Calculated properties

Crystal; Space group; System; Functional; Remark; Result; measured
Co2NiSi6; I4/mmm, tetragonal; +0.8% equibiaxial strain in (110); GFN1-xTB (tight binding); -; "E_strain 0.788 meV per atom; half-trace of the in-plane stress tensor (compression negative) 1.068 GPa"; -
8H-zinc sulphide; -; -1.2% equibiaxial strain in (0001); r2SCAN meta-GGA; -; electron effective mass 0.20 m0; unstrained ZnS (hexagonal (C6v)): electron mass 0.28 m_e (single crystal)
YScSi2O7; C2; +0.8% biaxial strain in the (100) plane; DFT (PBEsol); -; "m_h* (harmonic average over directions) 2.672 m0; E_strain 0.859 meV per atom; half-trace of the in-plane stress tensor (compression negative) 1.580 GPa"; -
CaH2GeO4; I-42d, tetragonal; at 3 GPa; DFT (PBEsol); -; volume per atom 9.9 A^3/atom; -
1T-titanium diselenide; -; at 3 GPa; PBE+D3(BJ); -; lowest zone-centre optic mode frequency (negative when imaginary) 145.4 cm^-1; -
NbZr3O8; I4/mmm, tetragonal; at 1.5 GPa; PET-OMAD-S (machine-learned potential); -; volume per atom 10.6 A^3/atom; -
Ba2RuSnO6; P4/mmm, tetragonal; -; HSE06 hybrid DFT; -; net magnetization 0.20 μ_B/atom; -
hafnium titanate; P-4m2, tetragonal; at 12 GPa; TPSS; doubtful; electron effective mass 1.05 m0; -
tantalum monoboride; Fm-3m, cubic; -; rev-vdW-DF2; without LO-TO splitting; highest-frequency Γ mode without LO–TO splitting 588 cm^-1; -
iridium ditelluride; P-3m1, trigonal; -; WC; -; D(E) averaged from about 0.2 eV below to about 0.2 eV above E_F 0.596 states/eV per atom; -
Mg4SiGe; R-3m, rhombohedral; under biaxial strain of +1.6% in the (0001) plane, other dimensions fixed; DFT (PBE); -; lowest zone-centre optic mode frequency (negative when imaginary) 93.46 cm^-1; -
hexagonal lanthana; P-3m1, trigonal; uniaxial strain ε = -1.5% along [1-100]; DFT (PBEsol); -; "E_strain 1.125 meV per atom; applied uniaxial stress (σ > 0 for tension) -1.515 GPa"; -
half-Heusler ZrCoSb; -; -; DFT (PBE); -; "lowest zone-centre optic mode frequency (negative when imaginary) 198.5 cm^-1; mean high-frequency relative permittivity 18.63; long-wavelength refractive index n_∞ averaged over polarisation directions 4.317; extraordinary minus ordinary refractive index 0.000"; -
IrPd3Si4; P4mm, tetragonal; -; DFT (PBE); -; formation enthalpy -0.52 eV/atom; -
HfMoP2; Imm2, orthorhombic; uniaxial strain ε = -2.4% along [001]; LDA (VWN); doubtful; D(E) averaged from about 0.2 eV below to about 0.2 eV above E_F 0.186 states/eV per atom; -
HgZnSTe; R3m; -; PET-MAD-S 1.6 (machine-learned potential); -; "elastic stiffness coefficient c44 15.47 GPa; Poisson's ratio (Hill) 0.330; v_L (polycrystal) 3.420 km/s; S-wave velocity of the polycrystalline material 1.722 km/s; θ_D from elastic constants 191.1 K"; -
purple plague (AuAl2); Fm-3m; -1% uniaxial strain along [111]; r2SCAN meta-GGA; -; lowest zone-centre optic mode frequency (negative when imaginary) 231.1 cm^-1; -
MnPdPt2; P4mm, tetragonal; -; DFT (PBE); -; net magnetization 1.02 μ_B/atom; -
CuAu-ordered GaAlAs2; -; uniaxial strain ε = +2% along [001]; DFT-LDA; doubtful; mean high-frequency relative permittivity 11.62; -
PdNi7Ge4Si4; Pm, monoclinic; +2.25% equibiaxial strain in (001); r2SCAN meta-GGA; -; volume per atom 13.2 A^3/atom; -
PbBi2TiO6; R3, rhombohedral; under biaxial strain of +2% in the (0001) plane, other dimensions fixed; MACE-MPA-0+D3(BJ) (machine-learned potential); -; "E_strain 9.773 meV per atom; half-trace of the in-plane stress tensor (compression negative) 4.875 GPa"; -
PbZnSSe; P3m1, trigonal; at the lattice parameters of CdZnSSe; DFT (PBE); -; computed band gap E_g 0.42 eV; -
CsRbSnI6; F-43m, cubic; -; DFT (PBE); -; volume per atom 48.5 A^3/atom; -
SnSi7; Amm2, orthorhombic; -; PET-OMat-S (machine-learned potential); without LO-TO splitting; highest-frequency Γ mode without LO–TO splitting 482 cm^-1; -
Mg3MnGe2O8; P21/c, monoclinic; -; r2SCAN meta-GGA; -; net magnetization 0.36 μ_B/atom; -
WSTe; R3m, rhombohedral; -; PBE0@PBE; -; computed band gap E_g 1.52 eV; -
InGaTe2; -; nanosheet; DFT (PBE); doubtful; electron affinity χ 4.22 eV; -
In3AsSb2; Imm2, orthorhombic; +1.5% [100] uniaxial strain, lateral dimensions fixed; DFT (PBEsol); -; "E_strain 1.658 meV per atom; applied uniaxial stress (σ > 0 for tension) 1.104 GPa"; -
SnO2; Imma; -; HSE06@PBE; -; computed smallest direct gap 3.519 eV; SnO2 (P42/mnm): band gap 3.5 eV (approximate)
TiSSe; -; nanosheet, at the lattice parameters of MoSSe; DFT (PBEsol); -; work function 5.73 eV; -
Sb3Te4; P63/m, hexagonal; -; r2SCAN meta-GGA; -; "calculated density 5.990 g/cm3; average nearest-neighbor distance 3.014 Å; lattice constant a 11.44 Å; lattice parameter c 4.283 Å; average of the 8 shortest interatomic distances from the Sb site 3.411 Å"; -
Co8Si3Ge; Pm; -2% uniaxial strain along [010]; DFT (PBEsol); -; "longest Ge bond length in the first coordination shell 2.563 Å; average transverse strain 0.681 %"; -